Simulation summary

Crystal; Space group; Method; Result
intermetallic Sc₃Ru₂Zn; P3̄m1, #164; r2SCAN; bulk elastic modulus 127 GPa
intermetallic Mn₃CoIr₁₂; P4/mmm, #123; r2SCAN; ΔH_f -0.17 eV atom⁻¹
RbK₂PuO₅ (rubidium potassium plutonium oxide); Immm, #71; r2SCAN shifted to the HSE06 gap; "refractive index n along [100] at λ = 589 nm 2.02; refractive index at 589 nm for light polarized along b 1.97; refractive index along the c axis at 589 nm 1.99"
intermetallic CoNiPd₂; P4/mmm, #123; r2SCAN; "imaginary part of the dielectric constant due to interband transitions at 0.5 eV 53; imaginary part of the dielectric constant due to interband transitions at 0.75 eV 42; imaginary part of the dielectric constant due to interband transitions at 1 eV 39; imaginary part of the dielectric constant due to interband transitions at 1.25 eV 35; imaginary part of the dielectric constant due to interband transitions at 1.5 eV 33; imaginary part of the dielectric constant due to interband transitions at 2 eV 22"